Computed values

DFT (r2SCAN) predicts that La4FeGe in P-1, #2 has a mean Bader effective charge QB of La of 0.79 e, a mean Bader effective charge QB of Fe of -1.28 e and a mean Bader effective charge QB of Ge of -1.87 e.

r²SCAN+rVV10 predicts that CsGd2CuTeS3 in Cmcm has an electric field gradient Vzz at Cs of 6.18 ×10²¹ V/m², a quadrupole asymmetry parameter for cesium of 0.02, a magnitude of e²qQ/h at the Cs site of 0.513 MHz, a highest pure quadrupole resonance frequency of cesium of 0.110 MHz, an electric field gradient Vzz at Gd of 5.29 ×10²¹ V/m² and a quadrupole asymmetry parameter for gadolinium of 0.71.

DFT (r2SCAN) gives La2Rh3IrGe4 in P-4m2 a ΔHf of -0.92 eV/atom.

DFT (r2SCAN) predicts that YHf2ZrN4 in Imma has a real permittivity ε′ at 633 nm of -10 and an absorptive part ε2 of the complex permittivity for 633 nm light of 1.8.

r²SCAN+U shifted to the HSE06 gap predicts that Sr2MnAsO6 in I4/m, #87 has a theoretical optical absorption onset relative to Eg of 0.78 eV, a lowest photon energy with direct absorption coefficient α_dir ≥ 10 μm⁻¹ of 2.59 eV, a direct absorption coefficient at 589 nm of 0.00 per μm and a theoretical maximum power conversion efficiency of a 0.5 μm thick solar cell from direct absorption of 7.2 %.

r²SCAN+U+rVV10 gives Mg2CrI6 in C2/m, #12 a ΔHf of -1.00 eV/atom.

DFT (r2SCAN) predicts that LiGe2O2(AsO4) in C2/c, #15 has a volume per atom of 11.7 Å³/atom.

DFT (r2SCAN) predicts that Ba3Pd2O7 in I4/mmm, #139 has an interband contribution to ε2 at 0.5 eV of 5.1, an interband contribution to ε2 at 0.75 eV of 4.7, an interband contribution to ε2 at 1 eV of 6.1, an interband contribution to ε2 at 1.25 eV of 7.2, an interband contribution to ε2 at 1.5 eV of 5.3 and an interband contribution to ε2 at 2 eV of 4.7.